At the rev-vdW-DF2 level, SiF(CH3)3 on the (111) surface of platinum shows a d_C–Si of the adsorbed species of 1.87 Å and a d_Si–F of the adsorbed species of 1.62 Å.